First-principles data

We ran HISS on Li2RbF3(100) (I4/mmm, No. 139) (7.7 Å film) and found that its E_vac − E_CBM is 0.69 eV.
When the (11-20) surface of Ca2LaBiO6 (R-3) (12.0 Å film) is calculated with HSE06 hybrid DFT, the E_vac − E_CBM is 3.23 eV.